First-principles data

| Formula | Space group | Case | Theory | Remark | Result |
|---|---|---|---|---|---|
| SrY2O4 | Pnma | interstitial K | r²SCAN, against HSE06's band edges | with a trapped carrier that spread in a larger cell | donor level below the CBM 0.29 eV; deepest defect level measured from the nearest band edge 0.29 eV |
| AgCuBeSiTe4 | I-4 | hydrogen interstitial | r²SCAN, against HSE06's band edges | - | donor level below the CBM 0.79 eV; acceptor ionisation energy (E_A − E_V) 0.53 eV; deepest defect level measured from the nearest band edge 0.53 eV; formation energy of H_i⁺ at the VBM 1.29 eV |